Computed values

| Formula | Symmetry | Case | Theory | Remark | Result |
|---|---|---|---|---|---|
| interstitial O in amorphous InGaZnO4 of low density (5.24 g/cm³) | - | at a site where it rests at charge 0 as a peroxide ion, with O bonded to Ga at 1.93 Å, In at 2.28 Å, and O bonded to Zn at 1.96 Å, In at 2.22 Å | HSE06 | a learned potential made the glass; not checked against measurements, and a related check on crystals missed; one site in one model | transition level above valence band (0/-2) 1.54 eV |
| polar orthorhombic (Pca21) HfO2 with Y on 6.25% of the cation sites and F on 3.12% of the anion sites | - | stress-free, one quasi-random Hf30Y2O62F2 cell, uniform polarization reversal through the tetragonal structure | r2SCAN+rVV10 | not checked against measurements; the tetragonal structure is distorted | switching barrier 79.9 meV per formula unit; energy of the reversed state relative to the start, with the dopants left in place 11.7 meV per formula unit; spontaneous polarization (half the charge switched along c) 50.1 μC/cm² |
| atomic O adsorbed on Ru(0001) precovered with 1.3 chd per nm² | - | 1.59 nm² cell, chd: 1,3-cyclohexadiene | rev-vdW-DF2 | the search may have missed a lower arrangement of the layer | net Bader charge on the adsorbate -0.88 e; work function change on adsorption -0.02 eV; highest harmonic wavenumber of the adsorbate 466 cm-1 |
| decomposition of surface-bound cyclo[CH(SiI2)CHCHCHCH] to surface cyclopentadienyl and surface SiI2 on NiSi(111) terminated by both Ni and Si | - | - | rev-vdW-DF2 | not checked against measurements; the surface itself rearranges; a bond is so stretched that an adsorbate may be little more than its pieces | reaction energy (each species adsorbed separately) -0.35 eV |
| Rh(C2H5)Cl2* → Rh(C2H4)Cl2* + H* on Rh(111) | - | - | optB88-vdW//rev-vdW-DF2 | this method puts whole depositions too far uphill | reaction energy (each species adsorbed separately) -0.34 eV |
| β-Si3N4 | P63/m | C on N's site next to a vacancy of N, charge +1, spin 1/2, on the N site with 3 Si at a mean 1.74 Å and the N site with 3 Si at a mean 1.74 Å, about C1 symmetry, nucleus: Si with 4 N at 1.72 to 1.75 Å, 4.47 Å from the atom with the most spin | HSE06 | this charge is never the stable one; the isotropic part lacks core polarization | isotropic ²⁹Si hyperfine coupling a -6.87 MHz; axial ²⁹Si hyperfine coupling b (A∥ = a + 2b) -0.78 MHz |
| the reaction Al(CH3)2* + MoF6* → Al(CH3)2F* + MoF5* on Mo(110) | - | - | harmonic transition-state theory on rev-vdW-DF2 | this method missed its lab check on barriers; an adsorbed state has a lower form, perhaps behind a barrier; only an estimate, as no saddle converged | log10 of the forward rate constant in s⁻¹ (200 °C, per site at unit coverages) 13.0; log10 of the forward rate constant in s⁻¹ (300 °C, per site at unit coverages) 13.1; log10 of the forward rate constant in s⁻¹ (400 °C, per site at unit coverages) 13.1 |
| bare α-Al2O3(0001) | - | C atom (bonded to 3 H and C; C-C 1.52 Å; one of 3 alike) of intact adsorbed W(NtBu)2(NMe2)2, coverage 0.73 per nm² | r2SCAN ΔSCF on r2SCAN+rVV10 geometries | not checked against measurements | core-level C 1s binding-energy shift (relative to C bonded to 3 H and C in gaseous W(NtBu)2(NMe2)2) 0.30 eV; initial-state part of the C 1s shift (relative to C bonded to 3 H and C in gaseous W(NtBu)2(NMe2)2) 1.02 eV; final-state (screening) part of the C 1s shift (relative to C bonded to 3 H and C in gaseous W(NtBu)2(NMe2)2) -0.72 eV |